Formula & Space group & System & expt. & Theory & Remark & Result \\
\hline
Sn6Cu3Co & P3m1 & - & - & MACE-MPA-0 (machine-learned potential) & - & formation energy -0.01 eV/atom \\
LiRbCl2 & Cmcm & (100) slab, film thickness 6.1 Å & - & DFT (LDA) & - & electron affinity 2.05 eV \\
orthorhombic perovskite SnSrO3 & Pnma & - & optical gap 4.06 eV (perovskite) & WC & - & computed widest gap near the Fermi level 1.816 eV; computed gap between filled and empty levels 1.816 eV \\
CoMn2V3 & P4/mmm & (110) slab, film thickness 8.1 Å & - & DFT-r2SCAN & doubtful: it includes the strain energy of another functional's geometry & surface energy 2.92 J/m2 \\
antiperovskite PdCo3N & - & indium substitutional on palladium, 1 in every 8 substituted & - & HSEsol & - & density of states within about 0.4 eV of the Fermi level 0.229 states/eV per atom; spin polarisation near the Fermi level -59.81 %; net spin moment of the cell 45.12 μB; largest spin moment on one atom 2.041 μB \\
Ta4Nb4CN3 & P3m1 & - & - & r2SCAN+SOC & - & density of states within about 0.4 eV of the Fermi level 0.402 states/eV per atom \\
NbYN2 & Pnma & (100) slab, film thickness 5.6 Å & - & SevenNet-0 (machine-learned potential) & - & surface energy 1.79 J/m2 \\
PbCuYS3 & Pnma & antimony substitutional on lead, 1 in every 8 substituted & - & r2SCAN+rVV10 & doubtful: it includes the strain energy of another functional's geometry & substitution energy 2.12 eV \\
AuKC2 & P4/mmm & (110) slab, film thickness 12.0 Å & - & DFT-r2SCAN & - & ionization energy 4.98 eV \\
Nb3ReSe8 & - & neutral Se vacancy (site 2 of 4) in a sheet, 36-atom cell & - & DFT-r2SCAN & doubtful: the cells may be in different spin or electronic states, so their differences needn't come from the stated change & largest spin moment on one atom 0.003 μB \\
PtMo2Ti3 & P4/mmm & neutral hydrogen in an interstitial position, 24-atom supercell, referenced to the pure elements & - & rev-vdW-DF2 & doubtful: it includes the strain energy of another functional's geometry & formation energy -0.26 eV \\
Ni4PtMn & P2/m & - & - & r2SCAN+SOC & - & net magnetic moment 1.15 μB/atom \\
Au2Ta3 & I4/mmm & - & - & DFT-r2SCAN & - & density of states within about 0.2 eV of the Fermi level 0.573 states/eV per atom \\
W3VCN3 & P3m1 & (11-20) slab, film thickness 4.3 Å & - & PET-MAD-S 1.6 (machine-learned potential) & - & surface energy 2.92 J/m2 \\
AlCoMn2 & F-43m & gold substitutional on cobalt, 1 in every 8 substituted & - & r2SCAN+rVV10 & - & net spin moment of the cell 66 μB; largest spin moment on one atom 3.786 μB \\
Rb2PdF3Cl & Amm2 & neutral Cl vacancy, 28-atom cell & - & OFR2 & - & computed widest gap near the Fermi level 1.446 eV; computed gap between filled and empty levels 1.004 eV \\